{"formula": "HgZnSeTe", "sg": "R3m", "case": "under uniaxial strain of -1% in the [11-20] direction", "xc": "Stillinger-Weber (force field)", "volume [Å³ per atom]": 28.1}